Within HSE06, a neutral phosphorus-site vacancy (site 1 of 4) in Al3As2Ga3P4 (P3m1, #156) (48-site supercell, all Δμ = 0 relative to the elemental phases) (remark: doubtful: it includes the strain energy of another functional's geometry) is found to have a formation energy of 3.57 eV.
Within TM, neutral interstitial nitrogen in Ag4Cu3 (R-3m, #166) (copper-rich, 28 atoms/cell) (remark: doubtful: it includes the strain energy of another functional's geometry) is found to have a formation energy of 1.01 eV.
A neutral phosphorus-site vacancy in As4Ca3P2Sr3 (P-62m, #189) (36-site supercell, all Δμ = 0 relative to the elemental phases) was studied in MACE-MPA-0 (machine-learned potential), where its formation energy equals 1.76 eV.
Within BEEF-vdW, a neutral sulfur-site vacancy in CaCuLaSSe2 (Cmcm, #63) (36-site supercell, all Δμ = 0 relative to the elemental phases) (remark: doubtful: it includes the strain energy of another functional's geometry) is found to have a formation energy of 4.11 eV.
Within PBEsol, a neutral oxygen-site vacancy (next to 1 Zn) in CaNa2O4Zn2 (C2/m, #12) (27-site supercell, all Δμ = 0 relative to the elemental phases) is found to have a formation energy of 4.27 eV.
Within LDA, a neutral chromium-site vacancy (14-fold site) in Cr5Mo4 (I4/mmm, #139) (molybdenum-rich, 27 atoms/cell) (remark: doubtful: it includes the strain energy of another functional's geometry) is found to have a formation energy of 2.88 eV.
Within PBEsol, a neutral Tl vacancy (6-fold site) in Cs2Tl3Br5 (C2/m) (30-atom cell, from the pure elements) is found to have a formation energy of 1.90 eV.
Within r2SCAN, a neutral tantalum-site vacancy (site 5 of 7) in Mo3Ta13 (Amm2, #38) (tantalum-rich, 32 atoms/cell) is found to have a formation energy of 3.67 eV.
Within HSE06, a neutral strontium-site vacancy (10-fold site) in O3RuSr (C222_1, #20) (40-site supercell, all Δμ = 0 relative to the elemental phases) (remark: doubtful: it includes the strain energy of another functional's geometry) is found to have a formation energy of 6.83 eV.
Within HSE06, a neutral Zr vacancy in Cs2ZrO3 (Cmcm) (36-atom cell, from the pure elements) (remark: doubtful: it includes the strain energy of another functional's geometry) is found to have a formation energy of 16.19 eV.
Neutral interstitial germanium in Au4Bi2Ge (P2_1/m, #11) (28-site supercell, all Δμ = 0 relative to the elemental phases) was studied in vdW-DF3-opt1 (remark: doubtful: it includes the strain energy of another functional's geometry), where its formation energy equals 0.65 eV.
A neutral molybdenum-site vacancy (next to 2 Ti) in Ir2Mo5Ti (P-4m2, #115) (32-site supercell, all Δμ = 0 relative to the elemental phases) was studied in PET-OMat-S (machine-learned potential), where its formation energy equals 1.91 eV.
A neutral nitrogen-site vacancy (site 2 of 3) in Hf4N5Sc (R-3m, #166) (30-site supercell, all Δμ = 0 relative to the elemental phases) was studied in PET-MAD-S 1.6 (machine-learned potential), where its formation energy equals 3.42 eV.
Within r2SCAN, a neutral copper-site vacancy in Al4Co2CuRu (R-3m, #166) (32-site supercell, all Δμ = 0 relative to the elemental phases) is found to have a formation energy of 0.42 eV.
A neutral cadmium-site vacancy (site 3 of 4) in Cd4S3Se (P3m1, #156) (32-site supercell, all Δμ = 0 relative to the elemental phases) was studied in r2SCAN, where its formation energy equals 4.31 eV.
Neutral antisite platinum on the nickel sublattice in Ni3Pt4 (R3, #146) (platinum-rich, 28 atoms/cell) was studied in r2SCAN, where its formation energy equals -0.10 eV.
Within r2SCAN, a neutral O interstitial in ScHf3N2 (P-3m1) (36-atom cell, from the pure elements) (remark: doubtful) is found to have a formation energy of -5.26 eV.
Within MACE-MPA-0+D3(BJ) (machine-learned potential), neutral interstitial oxygen in S4SnZr (C2/m, #12) (36-site supercell, all Δμ = 0 relative to the elemental phases) is found to have a formation energy of -1.05 eV.
A neutral nickel-site vacancy (site 5 of 8) in FeNi12Pd2Pt (Pmm2, #25) (32-site supercell, all Δμ = 0 relative to the elemental phases) was studied in optPBE-vdW (remark: doubtful: it includes the strain energy of another functional's geometry), where its formation energy equals 0.78 eV.
Within SevenNet-0 (machine-learned potential), a neutral oxygen-site vacancy (site 1 of 2) in Hf4O (R-3, #148) (oxygen-rich, 30 atoms/cell) is found to have a formation energy of 4.98 eV.
A neutral sulfur-site vacancy in AgS4Zr2 (I4_1/amd, #141) (28-site supercell, all Δμ = 0 relative to the elemental phases) was studied in PET-OMat-S (machine-learned potential), where its formation energy equals 2.89 eV.
A neutral carbon-site vacancy (next to 1 Mo and 3 Si) in C8MoSi7 (I-4m2, #119) (32-site supercell, all Δμ = 0 relative to the elemental phases) was studied in r2SCAN, where its formation energy equals 1.72 eV.
Within mBEEF, neutral antisite zinc on the zirconium sublattice in Zn3Zr (P6_3/mmc, #194) (zinc-rich, 24 atoms/cell) (remark: doubtful: it includes the strain energy of another functional's geometry) is found to have a formation energy of 0.94 eV.
Within PBEsol, a neutral oxygen-site vacancy (next to 3 Fe and 1 Zr) in Fe2O5Zr (Cmcm, #63) (48-site supercell, all Δμ = 0 relative to the elemental phases) (remark: doubtful) is found to have a formation energy of 3.09 eV.